{"compound": "orthorhombic HfTi2Pt2NiAl3", "space_group": "Amm2, no. 38", "method": "BLYP", "remark": "doubtful: the cell and its end members may not have kept one structure", "ΔE_mix vs. P-62m Hf3Pt2NiAl3 and P-62m Ti3Pt2NiAl3 [meV/atom]": 6.658}